In2TeO6 (space group P321) by HSE06 -> average volume per atom 12 A^3/atom
Hf2Pt3Zn (space group P-3m1) by r2SCAN -> magnetic moment per atom 0.0 μB/atom
CuMnInSe3 (space group Cm) by r2SCAN+rVV10 -> modulus of rigidity (G) 19 GPa, modulus of elasticity 52 GPa
orthorhombic Bi1 Cl4 Dy3 O4 (space group Amm2) by r2SCAN+rVV10 -> density ρ 7.29 g/cm³, decomposition energy (negative if stable) -3 meV per atom
hexagonal Ca1 O1 Se1 Zn1 (space group P63mc) by r2SCAN -> formation energy per atom -2.0 eV atom⁻¹
rhombohedral Cu3 S3 Tb1 (space group R-3) by r2SCAN (remark: 4f moments left out) -> magnetic moment per atom 0.0 μB/atom
orthorhombic La4 P3 S1 (space group Cmmm) by r2SCAN -> magnetic moment per atom 0.0 μB/atom
orthorhombic Mn1 O5 V2(100) (space group Cmcm) by r2SCAN -> surface energy σ 0.9 J/m²
orthorhombic Al1 C1 N1 Si1 (space group Pmn21), temperature: 300 by r2SCAN -> lattice thermal conductivity κ_L in the c direction at 300 K from the phonon BTE with the r2SCAN functional 234.43 W m-1 K-1
TaRhSn (space group F-43m) by r2SCAN -> largest eigenvalue of κ_lat (r2SCAN, phonon BTE, T = 300 K) 19.12 W m-1 K-1
rhombohedral In1 Sc1 Se2 (space group R-3m) by r2SCAN+rVV10 -> density ρ 5.27 g/cm³, decomposition energy (negative if stable) 36 meV per atom, crystal binding energy relative to isolated atoms 4.43 eV atom⁻¹
monoclinic As3 Ga2 In2 P1 (space group C2), temperature: 300 by Boltzmann equation in PET-MAD, on a structure that the potential relaxed and DFT didn't -> proportion of lattice thermal conductivity due to interband phonon tunnelling at 300 K (Boltzmann transport, machine-learned interatomic potential) 0.40 %, four-phonon scattering fraction for heat-carrying phonons at 300 K (BTE, MLIP) 8.8 %, mean free path above which phonons carry half of the heat at 300 K (Boltzmann transport, machine-learned potential) 286.7 nm, a-axis lattice thermal conductivity at 300 K (BTE, machine-learned potential) 16.66 W m-1 K-1, κ_L along b at 300 K (BTE, MLIP) 17.06 W m-1 K-1, lattice thermal conductivity along [001] at 300 K obtained by solving the BTE with MLIP force constants 17.59 W m-1 K-1
monoclinic Au4 Hf1 Li1(20-1) (space group C2/m) by r2SCAN -> surface energy σ 1.2 J/m²
tetragonal Be1 Cd4 Se5(210) (space group I-4) by r2SCAN+rVV10 -> surface energy σ 0.5 J/m²
rhombohedral C2 Nb1 Sc1 (space group R-3m) by r2SCAN -> formation energy per atom -0.7 eV atom⁻¹
orthorhombic Al2 Ga2 Sb2 Se1 Sn1 (space group Fmm2) by r2SCAN+rVV10 -> formation energy per atom -0.2 eV atom⁻¹
Nd6NpO12 (space group R-3) by HSE06 (remark: 4f levels left out) -> computed bandgap 3.7 eV
monoclinic Li1 S2 Si1 (space group P2/c) by r2SCAN+rVV10 -> bulk modulus B_0 38 GPa
cubic Mn1 Ti3 (space group Fm-3m) by optB86b-vdW -> average volume per atom 15 A^3/atom
monoclinic barium tetrafluoroborate (Ba(BF4)2) (space group C2/m) by the Bethe-Salpeter equation (on r2SCAN's bands) -> BSE-calculated electron–hole binding energy of the lowest-lying spin-singlet exciton 1.946 eV, E(first non-dark singlet) − E(S_1) 124 meV, energy of the first bright exciton relative to the lowest singlet exciton 124 meV
monoclinic Ba1 O8 P2 Si1 (space group C2/m) by r2SCAN0 -> computed lowest direct bandgap 8.64 eV, density ρ 3.99 g/cm³, decomposition energy (negative if stable) -22 meV per atom
ScInS3 (space group Cmc21) by r2SCAN -> electronic contribution to the dielectric constant from r2SCAN 6.19
LiNi9O10 (space group P-1) by r2SCAN+DMFT at 600 K, paramagnetic, with an assumed rate for phonons -> dc resistivity ρ at T = 600 K (DMFT) 467 μΩ cm, S (DMFT, 600 K) 78.4 uV/K
monoclinic Ca2 O8 Sn3 (space group C2/m) by r2SCAN -> ε_s 9